{"formula": "trigonal Cu2MgSrSi2", "sg": "#164", "xc": "BLYP+SOC", "remark": "doubtful: it includes the strain energy of another functional's geometry", "formation energy per atom [eV per atom]": -0.25}
{"formula": "tetragonal ZrBa2S2Te2", "sg": "#139", "xc": "SevenNet-l3i5 (machine-learned potential)", "formation energy per atom [eV per atom]": -1.76}